Computed values

Q: What does PET-OMat-S (machine-learned potential) give for hexagonal LiSrSb (P-6m2, No. 187)?
A: The modulus of rigidity (Hill average) is 20.77 GPa, the Young's modulus (Voigt–Reuss–Hill average) is 50.91 GPa, the elastic tensor component C11 is 71.95 GPa, the elastic tensor component C12 is 17.23 GPa, the elastic tensor component C13 is 10.09 GPa and the elastic tensor component C33 is 61.27 GPa.

Q: What does HSE12 give for tetragonal PdCo2Sc3 (P4/mmm, No. 123)?
A: The theoretical bandgap is 0.00 eV.

Q: What does GFN1-xTB (tight binding) give for rhombohedral Al2GaBAs4 (R3m, No. 160)?
A: The elastic tensor component C44 is 24.67 GPa, the Poisson's ratio (Hill) is 0.334, the empirical-model Hv is 4.483 GPa, the longitudinal sound velocity v_l (polycrystalline) is 5.154 km/s, the S-wave velocity of the polycrystalline material is 2.573 km/s and the Θ_D (elastic) is 316.1 K.

Task: estimate the EAM (force field) result for tetragonal Al4NiCo5Mo2 (I4/mmm, No. 139) (remark: doubtful: it relaxed to a cell whose proportions differ from the given one's by over 8%).
Answer: bulk modulus 110 GPa